Sn2Ta2S7Se (space group P3m1), under 0.5 GPa pressure by r2SCAN+D3(BJ) -> lattice constant a 3.524 Å, lattice constant c 23.66 Å, density 5.891 g/cm³, mean distance to the nearest neighbour 2.521 Å, shortest distance from Ta to its first shell of neighbours 2.485 Å, longest distance from Ta to its first shell of neighbours 2.605 Å
Sc3SbSTe5 (space group R3m) by rev-vdW-DF2 -> energy of formation -1.04 eV per atom